Simulation summary

compound  space group  functional  result
GaZr$_{3}$N$_{2}$  P6$_{3}$/mmc  r2SCAN meta-GGA  unscreened intraband plasma energy 3.03 eV; lowest bulk plasmon energy 15.14 eV; Q$_{LSP}$ (−ε′/ε″) at 633 nm 0.08; solar absorptance α$_{s}$ (opaque) 39 %; visible light transmittance of a 10 nm film 20 %; width of the photon-energy range with hyperbolic dispersion 0.00 eV
TiFe$_{2}$Ir  F$\bar{4}$3m  r2SCAN meta-GGA  Ti local moment -0.48 Bohr magnetons; Ir local moment 0.50 Bohr magnetons